First-principles data

Calculations on the band of the O-H stretch of weakly hydrogen-bonded OH bonded to Si (the 3rd highest in wavenumber of 3 such; one mode per cell) at the reacting site after the step Hf-O-H* + TiCl4 → Hf-O-TiCl3* + HCl (earlier: HfCl4 binds at O-H and loses Cl as HCl, then H2O replaces the grafted group's Cl with OH, releasing HCl (three times)) on (101) surface of α-cristobalite SiO2 with 4.9 Q³ silanols/nm² (supercell cross-section 1.6 nm²) with r2SCAN+rVV10 (remark: not checked against measurements; the product may have lower forms) yield an I_IR per cell (E ⊥ surface) of 190 km/mol.